compound, space group, theory, result
Rb3AgSe2O8, P-3m1, r2SCAN, mean Bader atomic volume of rubidium 24.9 Å3; mean Bader atomic volume of silver 18.5 Å3; mean Bader atomic volume of selenium 8.4 Å3; mean Bader atomic volume of oxygen 16.9 Å3
WFe4Ru, F-43m, HSE06, calculated band gap 0.0 eV
ScYCa2Te4, P2/m, r2SCAN+rVV10, main component V_zz of the EFG tensor at Y -0.42 ×10²¹ V/m²; η of the EFG at Y 0.78; main component V_zz of the EFG tensor at Sc -0.37 ×10²¹ V/m²; η of the EFG at Sc 0.09; unsigned quadrupole coupling constant (QCC) of Sc 1.99 MHz; highest Sc NQR frequency 0.427 MHz
Bi5Al4Ba5, P4nc, r2SCAN+rVV10, mean Bader atomic volume of barium 29.9 Å3; mean Bader atomic volume of aluminum 21.6 Å3; mean Bader atomic volume of bismuth 49.4 Å3